Computed values

DFT (PBE) run on WSiC2 (P3m1), point defect Al_Si (site 2 of 3), substituted fraction x = 1/12 finished: substitution energy E_sub = 0.1 eV
PBE+D3(BJ) run on MoSTe (P63mc), W substituting for Mo, 1 in 8 finished: substitution energy E_sub = 0.4 eV
SevenNet-l3i5 (machine-learned potential) run on NbWS3Te (P3m1), As substituting for S (site 1 of 3), 1 in 12 (remark: doubtful: it includes the strain energy of another functional's geometry) finished: substitution energy E_sub = 1.3 eV
DFT (PBE) run on Zr5CuPb3 (P63/mcm), point defect Ni_Cu, substituted fraction x = 1/4 finished: substitution energy E_sub = -0.3 eV
SevenNet-0 (machine-learned potential) run on Be4PdZn (F-43m), point defect Ni_Zn, substituted fraction x = 1/4 finished: substitution energy E_sub = -0.5 eV
optB86b-vdW run on CuPt-ordered In0.5Al0.5P, point defect Ge_P (next to 3 Al and 1 In), substituted fraction x = 1/14 (remark: doubtful: it includes the strain energy of another functional's geometry) finished: substitution energy E_sub = 1.9 eV
DFT (PBE) run on ordered Sn0.2Si0.8C (P3m1), point defect B_Si (site 3 of 4), substituted fraction x = 1/12 (remark: doubtful: it includes the strain energy of another functional's geometry) finished: substitution energy E_sub = 2.5 eV
MACE-MPA-0 (machine-learned potential) run on W (Im-3m), point defect Cr_W, substituted fraction x = 1/32 finished: substitution energy E_sub = 0.3 eV
vdW-DF run on BaNbS3 (P63/mmc), point defect Bi_Nb, substituted fraction x = 1/6 (remark: doubtful: it includes the strain energy of another functional's geometry) finished: substitution energy E_sub = 2.9 eV
r2SCAN meta-GGA run on Sn3SSe5, point defect Cl_Se (site 4 of 5) in a sheet, substituted fraction x = 1/15 finished: substitution energy E_sub = -0.7 eV
DFT-LDA run on Ca3BN3 (P4/mmm), point defect C_N (next to 1 B), substituted fraction x = 1/12 finished: substitution energy E_sub = 3.8 eV
DFT (PBEsol) run on RuIr (R-3m), point defect Pt_Ru, substituted fraction x = 1/16 finished: substitution energy E_sub = -0.1 eV
DFT (PBE) run on InGaAlP3 (P3m1), point defect Si_Al (site 1 of 2), substituted fraction x = 1/6 (remark: doubtful: it includes the strain energy of another functional's geometry) finished: substitution energy E_sub = 1.9 eV
SCAN run on HfZrTiN3 (P3m1), As substituting for N (next to 3 Hf and 3 Zr), 1 in 12 (remark: doubtful: it includes the strain energy of another functional's geometry) finished: substitution energy E_sub = 5.7 eV
MACE-MPA-0 (machine-learned potential) run on Th3Tl5 (Cmcm), Sn substituting for Tl (site 2 of 3), 1 in 20 finished: substitution energy E_sub = -0.7 eV
MACE-MPA-0 (machine-learned potential) run on TaSnS2Se2 (Pm), point defect Cl_S (next to 2 Sn and 1 Ta), substituted fraction x = 1/8 (remark: doubtful: it includes the strain energy of another functional's geometry) finished: substitution energy E_sub = -0.7 eV
DFT (PBEsol) run on ordered In0.8Ga0.2As (Cm), point defect Cd_In (site 4 of 4), substituted fraction x = 1/12 (remark: doubtful) finished: substitution energy E_sub = 0.7 eV
rSCAN run on Sn3Si7 (R3m), Bi substituting for Sn (site 2 of 3), 1 in 12 (remark: doubtful: it includes the strain energy of another functional's geometry) finished: substitution energy E_sub = 1.2 eV
DFT (PBEsol) run on CsRbCl2 (P4/mmm), S substituting for Cl, 1 in 16 finished: substitution energy E_sub = 3.4 eV
DFT-LDA run on ordered WS0.5Te1.5 (P3m1), point defect Sb_S, substituted fraction x = 1/4 (remark: doubtful: it includes the strain energy of another functional's geometry) finished: substitution energy E_sub = 2.4 eV
LAK run on MgB2TiO6 (R-3), point defect In_Mg, substituted fraction x = 1/4 (remark: doubtful: it includes the strain energy of another functional's geometry) finished: substitution energy E_sub = 3.4 eV
PET-OMat-S+D3(BJ) (machine-learned potential) run on In5BN4P2 (P3m1), point defect Sn_In (site 1 of 5), substituted fraction x = 1/15 finished: substitution energy E_sub = 0.4 eV
PET-OMAD-S+D3(BJ) (machine-learned potential) run on 3R-GaSe, point defect Bi_Se (site 2 of 2), substituted fraction x = 1/14 finished: substitution energy E_sub = 1.9 eV
DFT (PBEsol) run on CdZnTi2O6 (R3), point defect Cu_Zn, substituted fraction x = 1/4 finished: substitution energy E_sub = 2.4 eV
r2SCAN meta-GGA run on Si2CGe (Cm), point defect Sb_Ge (site 3 of 4), substituted fraction x = 1/8 (remark: doubtful: it includes the strain energy of another functional's geometry) finished: substitution energy E_sub = 1.9 eV
PBE+D4 run on Mg3PAs (Pm), point defect Sb_Mg (site 1 of 3), substituted fraction x = 1/18 (remark: doubtful: it includes the strain energy of another functional's geometry) finished: substitution energy E_sub = 3.0 eV
PET-OMAD-S (machine-learned potential) run on C15 KBi2, point defect Ge_Bi, substituted fraction x = 1/16 finished: substitution energy E_sub = 0.6 eV
DFT-LDA run on Al4P3As (Amm2), Cd substituting for Al (next to 4 P), under -1.2% of biaxial strain in the (001) plane, 1 in 16 finished: substitution energy E_sub = 1.9 eV
PET-OMAD-S (machine-learned potential) run on TiIrO4 (Cmmm), point defect Rh_Ir, substituted fraction x = 1/4 finished: substitution energy E_sub = -0.2 eV
DFT (PBE) run on InGaPAs (Pm), point defect Si_As (site 2 of 3), substituted fraction x = 1/6 finished: substitution energy E_sub = 1.3 eV
DFT-LDA run on ordered Sn0.5Si0.5C (P3m1), point defect Sb_Sn (site 1 of 3), substituted fraction x = 1/9 (remark: doubtful: it includes the strain energy of another functional's geometry) finished: substitution energy E_sub = 1.4 eV
PET-MAD-S 1.6 (machine-learned potential) run on Al2Ga2SiO8 (C2/m), Ge substituting for Ga, 1 in 4 finished: substitution energy E_sub = 2.5 eV